According to RPBE, the (103) surface of TaAs [I41md] has a ΔE_ads of undissociated CO2 at the RPBE level of -0.14 eV.
At the RPBE level, the (111) surface of Ba3Ge5 [Cmcm, orthorhombic] shows a ΔE_ads of undissociated CO2 at the RPBE level of -1.24 eV.
At the RPBE level, the (10-1) surface of GaTm2Ge [P21/m, monoclinic] shows a ΔE_ads of undissociated CO2 at the RPBE level of -1.78 eV.
According to RPBE, the (100) surface of PtBaGe3 [I4mm, tetragonal] has a ΔE_ads of undissociated CO2 at the RPBE level of -0.45 eV.